reaction Ru(cymene)(chd)* → Ru(chd)* + cymene* on Ru(10-15) precovered with 5.9 CO per nm², 1.69 nm² cell, chd: 1,3-cyclohexadiene, cymene: p-cymene | rev-vdW-DF2 (remark: this method missed its lab check on clean surfaces' barriers; the barrier may be too high, as the path starts above the reactants' lowest state; any barrier to entering the layer is left out; only an estimate, as no saddle converged) | energy of the transition state relative to the gas-phase reactant -2.80 eV
elementary step H2O* → OH* + H* on C6H6-covered Mo(321) with 1.2 preadsorbed C6H6 per nm², 1.67 nm² cell | RPBE//rev-vdW-DF2 (remark: any barrier to entering the layer is left out) | energy of the transition state relative to the gas-phase reactant 0.13 eV
reaction Ir(cod)(Cp)* → Ir(Cp)* + cod* on Ir(111) precovered with 5.6 CO per nm², 1.61 nm² cell, cod: 1,5-cyclooctadiene | RPBE//rev-vdW-DF2 (remark: the barrier may be too high, as the path starts above the reactants' lowest state; DFT didn't follow the whole path) | energy of the transition state relative to the gas-phase reactant 3.96 eV
the reaction HCOOH* → COOH* + H* on Rh(111) precovered with 1.9 (MeCp) per nm², 1.57 nm² cell | r2SCAN+rVV10//rev-vdW-DF2 (remark: the same calculation in rev-vdW-DF2 missed its lab check on clean surfaces' barriers; any barrier to entering the layer is left out; the slab's lower magnetic state isn't used) | energy of the transition state relative to the gas-phase reactant -0.48 eV